AlB2-type HfB2 in P6/mmm, (10-11) surface by r2SCAN => fluorine adsorption energy calculated with the r²SCAN functional -1.609 eV